Simulation summary

WIr2Co (Ama2, #40) / rMS-RPBEl / energy of formation -0.2 eV/atom
GaAsO4 (C2221) / DFT-HSE06 / energy of formation -1.6 eV/atom; vs experiment: GaAsO4 (P3121): formation enthalpy = -240.6 kcal/mol (298 K)
In2CuMnS4 (Amm2, #38) / DFT-HSE06 (remark: doubtful: it includes the strain energy of another functional's geometry) / energy of formation -0.6 eV/atom
ZnAl4As4Se (R3m, #160) / optB86b-vdW / energy of formation -0.5 eV/atom
PCl2 (P-1, #2) / r²SCAN+D3(BJ) / energy of formation -0.7 eV/atom
SrLaFeSnO6 (Pc) / vdW-DF-cx (remark: not the ground state; doubtful: it includes the strain energy of another functional's geometry) / energy of formation -2.6 eV/atom
La2Mo2C3 (C2/m, #12) / optPBE-vdW / energy of formation -0.3 eV/atom
InGaP2 (R3m), R3m order with 38% unlike pairs / PET-MAD-S 1.6+D3(BJ) (machine-learned potential) / energy of formation -0.4 eV/atom
PbCrF6 (Fm-3m, #225) / DFT-r2SCAN / energy of formation -2.6 eV/atom
anatase-type SnO2 / SevenNet-l3i5 (machine-learned potential) / energy of formation -1.6 eV/atom; vs experiment: SnO2 (rutile, P42/mnm): formation enthalpy = -2.006 eV/atom
RhNiP (P4/nmm, #129) / MACE-MPA-0 (machine-learned potential) / energy of formation -0.7 eV/atom
Cs2MgSi (Cmcm, #63) / SOGGA / energy of formation 0.1 eV/atom
Pd3Cu2AgIn2 (R3m, #160) / DFT-PBEsol / energy of formation -0.3 eV/atom
Ga3AlBAs5 (R3m, #160) / PET-OMat-S (machine-learned potential) / energy of formation -0.2 eV/atom
Mo2VReS8 (Imm2, #44) / DFT (LDA) (remark: doubtful: it includes the strain energy of another functional's geometry) / energy of formation -1.0 eV/atom
SbGa3N2P2 (P3m1, #156) / MS-B86bl (remark: doubtful: it includes the strain energy of another functional's geometry) / energy of formation 0.1 eV/atom
KTlCdSiS4 (I222, #23) / DFT-r2SCAN / energy of formation -0.9 eV/atom
MnCo2Cu4Pt (Fmm2, #42) / DFT-r2SCAN / energy of formation 0.0 eV/atom
W2MoSiC4 (P3m1, #156), ordered P3m1 structure with 30% unlike-atom pairs / DFT (LDA) (remark: doubtful: it includes the strain energy of another functional's geometry) / energy of formation 0.4 eV/atom
Ni3Fe4 (I4/mmm, #139) / MACE-MPA-0 (machine-learned potential) / energy of formation 0.0 eV/atom
AuIn4 (I41/a, #88) / BEEF-vdW (remark: doubtful: it includes the strain energy of another functional's geometry) / energy of formation 0.0 eV/atom
MgScPdNi (F-43m, #216) / PET-OMat-S (machine-learned potential) / energy of formation -0.6 eV/atom
InGa5P2Sb4 (P3m1, #156) / MACE-MPA-0 (machine-learned potential) / energy of formation -0.2 eV/atom
Ni2AgSn4 (R-3m) / DFT-PBEsol / energy of formation -0.2 eV/atom
TiWMn4 (P-3m1, #164) / SevenNet-0 (machine-learned potential) / energy of formation -0.3 eV/atom
Sc8AsP5S2 (Immm, #71) / MS1 (remark: doubtful: it includes the strain energy of another functional's geometry) / energy of formation -1.7 eV/atom
ordered HgS0.25Te0.75 (R3m, #160) / r²SCAN+D4 (remark: doubtful: it includes the strain energy of another functional's geometry) / energy of formation -0.2 eV/atom
Li2HgSiS3Se (Cc) / PET-OMat-S (machine-learned potential) / energy of formation -0.8 eV/atom
Ca5Au4Mg (P4/mmm) / OFR2 (remark: doubtful: it includes the strain energy of another functional's geometry) / energy of formation -0.6 eV/atom
CrNi6Pb (P4/mmm) / DFT-r2SCAN (remark: doubtful: it includes the strain energy of another functional's geometry) / energy of formation 0.1 eV/atom
CaPdAgSi2 (I-4m2, #119) / WC / energy of formation -0.6 eV/atom
Au2AlGaSe4 (I-4, #82) / rSCAN / energy of formation -0.5 eV/atom